First-principles data

* F2O2W (space group #26), under biaxial strain of +1% in the (100) plane: rev-vdW-DF2 strain perpendicular to the (100) plane -0.260 %
* Nb2CN (space group Pm), -1% biaxial strain in the (100) plane: r2SCAN meta-GGA strain perpendicular to the (100) plane 0.764 %
* RuCo2Cu (space group Cm), -1.5% biaxial strain in the (100) plane: GGA-PBE (remark: doubtful) strain perpendicular to the (100) plane 0.925 %
* Ba2CuO6Tl2 (space group #139), under biaxial strain of +0.75% in the (100) plane: GGA-PBE (remark: doubtful) strain perpendicular to the (100) plane -0.503 %
* alpha-B3BiO6, under biaxial strain of +2.25% in the (100) plane: GGA-PBE strain perpendicular to the (100) plane -1.300 %
* AgCu2Sn (space group #38), under biaxial strain of -1.5% in the (100) plane: GGA-PBEsol (remark: doubtful) strain perpendicular to the (100) plane 1.631 %